* Li3NbO4 [P2/c], interstitial Li, in the growth that favours it most: r2SCAN with HSE06 band edges (remark: further charges may be stable) formation energy with Fermi level in mid gap -0.49 eV
* Sr2Sn(OH)8 [P21/c], (001) surface, ending in half a plane of O4H2 over 2 H, from the bulk band edges: r2SCAN meta-GGA ionization energy 6.48 eV